Simulation summary

ordered HgSn0.5Si0.5As2 [#82] / r2SCAN+rVV10 / size of the As NMR quadrupolar coupling CQ: 73.1 MHz / highest As NQR frequency: 40.4 MHz
RbNaAgAs [#11] / r2SCAN+rVV10 / size of the As NMR quadrupolar coupling CQ: 46.1 MHz / highest As NQR frequency: 25.6 MHz
V2Mn [#139] / DFT (r2SCAN) / size of the Mn NMR quadrupolar coupling CQ: 8.89 MHz / highest Mn NQR frequency: 2.67 MHz
LaAlSe2 [#6] / DFT (r2SCAN) / size of the Al NMR quadrupolar coupling CQ: 13.0 MHz / highest Al NQR frequency: 3.85 MHz